With hybrid DFT (HSE06), we obtain for Sr2FeWO6 in Fm-3m (spins ferromagnetic) (remark: doubtful: the run may have ended in a false, metastable or unconverged electronic or spin state) a magnetic moment per atom of 0.00 μB per atom.
With DFT (r2SCAN), we obtain for MnFeRhGe in F-43m (-2.4% (111) biaxial strain, out-of-plane dimension fixed) a magnetic moment per atom of 1.03 μB per atom.
Calculations on SrCuMnGe2 in I-4m2 (+2% uniaxial strain along [001]) with HSEsol yield a magnetic moment per atom of 0.83 μB per atom.
Calculations on CoIrNi2Cu2 in C2/m with DFT (r2SCAN) yield a magnetic moment per atom of 0.59 μB per atom.
Calculations on HfCoPdIn in P-43m with BEEF-vdW (remark: doubtful) yield a magnetic moment per atom of 0.22 μB per atom.
With OFR2, we obtain for Co5Ag3 in Pmm2 a magnetic moment per atom of 1.13 μB per atom.
With BLYP, we obtain for gamma-MnS in P63mc (at 2 GPa) (remark: not the ground state) a magnetic moment per atom of 2.48 μB per atom.
With optB88-vdW, we obtain for copper iron sulfide in I-4 (uniaxial [001] strain of +4.5%) a magnetic moment per atom of 0.00 μB per atom.
Calculations on RhCo3O in Pm-3m with DFT (LDA) yield a magnetic moment per atom of 1.12 μB per atom.
Calculations on NbV2Pb6 in C222 with SOGGA yield a magnetic moment per atom of 0.43 μB per atom.
Calculations on cubic perovskite potassium manganese chloride (at a pressure of 2 GPa) with SCAN yield a magnetic moment per atom of 0.00 μB per atom.
Calculations on Fe2PtNi5 in Cmmm (under biaxial strain of +0.5% in the (001) plane) with DFT-PBEsol yield a magnetic moment per atom of 1.17 μB per atom.
With vdW-DF2, we obtain for uranium nitride bromide in P4/nmm a magnetic moment per atom of 0.67 μB per atom.
With hybrid DFT (HSE06), we obtain for RbNdS2 in R-3m a magnetic moment per atom of 0.75 μB per atom.
With hybrid DFT (HSE06), we obtain for CsK2RhO2 in I4/mmm a magnetic moment per atom of 0.33 μB per atom.
With rMS-RPBEl, we obtain for Mg2MnCl6 in C2/m (ferromagnetic order) a magnetic moment per atom of 0.56 μB per atom.